DFT results

HSE06 gives cubic SnNiNb [F-43m] a minimum optical phonon frequency ω_min at the Γ point (imaginary modes negative) of 197.5 cm-1.